DFT results

rutile GeO2 (space group P42/mnm), Cd on Ge's site, charge 0, spin 1, about D2h symmetry, nucleus: Ge with 6 O at 1.84 to 1.93 Å, 2.94 Å from the atom with the most spin, mean of 2 alike by HSE06 → quadrupole coupling eQVzz/h of ⁷³Ge -27.0 MHz, field-gradient asymmetry η 0.31, net spin on the atom (in its Voronoi cell) -0.004 electrons, net s spin on the atom (in its PAW sphere) -0.004 electrons, net p spin on the atom (in its PAW sphere) -0.004 electrons, net d spin on the atom (in its PAW sphere) 0.001 electrons
reaction Ir(C2H4)2(Cp)* + O* → Ir(C2H4)2* + cyclo[CH(O)CHCHCHCH]* on Ir(211) by RPBE//rev-vdW-DF2 (remark: an adsorbate's ring lies on the surface, and has nearly left its metal; the barrier may be far too high, as the path may not begin at the reactant's lowest pose; only an estimate, as no saddle converged) → activation barrier from the separately adsorbed reactants 2.07 eV
aluminum (Al) (space group Fm-3m), Cu dissolved by optB86b-vdW on r2SCAN geometries (remark: the same calculation in r2SCAN missed its lab check on differences between solutes) → equilibrium activation energy of diffusion by vacancies, from its most stable site 1.08 eV
aqueous conversion of [Hf(C6H6NO6)(OH)(H2O)3] (dodecahedral, singlet, ligand bound by 1 amine N and 3 carboxyl O) to [Hf(C6H6NO6)(OH)(H2O)2] (capped octahedral, singlet, ligand bound by 1 amine N and 3 carboxyl O), balanced by liquid water; ligand, in any protonation state: nitrilotriacetate by LC-ωPBE-D3(BJ)/SMD//B3LYP-D4 with no outer waters (remark: not checked against measurements) → standard Gibbs energy change at 25 °C -9.0 kJ/mol
O interstitial near the Ge(001) interface with Al2O3, 6.3 Å into the amorphous Al2O3 from interface 2, the lower (001) face of Ge against Al2O3, bonded to 1 Al + 1 O at charge 0 by TASK (remark: one site in one model; shallow levels aren't counted) → stable charge across the gap of Ge 0.00 e
α-cristobalite SiO2(101) with 4.9 Q3 silanols (single Si-OH) per nm², reaction O-WCl4* + BEt3 → O-WEtCl3* + BEt2Cl (ligand swap with a co-reactant; following O-H* + WCl5 → O-WCl4* + HCl; the grafted W is bonded to one O and one OH of the surface), 1.63 nm² slab cell by rev-vdW-DF2//r2SCAN+rVV10 (remark: not checked against measurements; the reference surface relaxed to a lower form) → adsorption energy before reaction (negative if bound) -0.54 eV, reaction energy (from the separated reactants to the separated products) 0.12 eV, reaction energy (from the separated reactants to the separated products, at the best site found) 0.03 eV, reaction energy (from the separated reactants to the adsorbed products, before desorption) -0.06 eV, desorption energy of the gaseous product 0.19 eV
NF3 bound to hydroxylated monoclinic HfO2(001), areal density of bridging OH 7.6/nm², molecular adsorption, coverage 0.95 nm⁻² by HSE06-D3//r2SCAN+rVV10 (remark: not checked against measurements; at best metastable, as a reacted form is lower in r2SCAN+rVV10) → adsorption energy (negative if bound) -0.25 eV
β-Ga2O3 (space group C2/m), C on O's site next to Cl on O's site, charge 0, spin 1/2, on the O site with 3 Ga at a mean 1.91 Å and the O site with 4 Ga at a mean 2.01 Å, about Cs symmetry, nucleus: Ga with 4 O at 1.95 to 2.14 Å, 1 C at 1.97 Å and 1 Cl at 2.48 Å, 1.97 Å from the atom with the most spin, mean of 2 alike by HSE06 (remark: this charge is never the stable one; the isotropic part lacks core polarization) → isotropic ⁶⁹Ga hyperfine coupling a -91.2 MHz, axial ⁶⁹Ga hyperfine coupling b (A∥ = a + 2b) 4.79 MHz
gaseous Ru(C11H17)(C7H5F6) (C11H17 has SMILES CCc1c(C)c(C)[c-](C)c1C, C7H5F6 has SMILES C=C(C=C([CH2-])C(F)(F)F)C(F)(F)F), from the crystal with space group P21, 2 formula units per primitive cell by rev-vdW-DF2 → lowest harmonic wavenumber 21 cm-1
the gas-phase dissociative electron attachment e⁻ + Hf(OMe)4(SMe2) → Hf(OMe)4⁻ + Me2S by ωB97M-V//ωB97X-D3(BJ) (remark: not checked against measurements) → thermochemical threshold energy at 0 K 1.19 eV
interstitial H near the interface of orthorhombic HfO2(100) on amorphous Al2O3, 6.3 Å into the orthorhombic HfO2 from interface 2, bonded to 1 O at charge +1, bonded to 2 Hf at charge -1, Fermi level at the VBM of orthorhombic HfO2, against H2 molecules by HISS (remark: one site in one model; the H stays a proton, with its electrons on the stack's own atoms; not checked against measurements) → formation energy (charge 0) 3.05 eV
amorphous In-Ga-Zn oxide (In:Ga:Zn = 1:3:2), O atom (bonded to 2 Ga and 1 Zn; 2.99 Å from the defect) at interstitial H (charge +1; as a hydroxyl; nearest metals Zn at 2.4 Å, In at 2.5 Å, Zn at 2.6 Å, Ga at 2.8 Å and Zn at 3.5 Å) by HSE06 on r2SCAN geometries (remark: such values missed their lab check; a learned potential made the glass) → quadrupole coupling C_Q of ¹⁷O 5.92 MHz